Calculated properties

formula & space group & theory & centroid of the Sm-projected phonon DOS [cm⁻¹] & centroid of the Mn-projected phonon DOS [cm⁻¹] & centroid of the Ga-projected phonon DOS [cm⁻¹] \\
\hline
Sm₂MnGa₆ & Fm3̄m & r2SCAN & 108 & 202 & 151 \\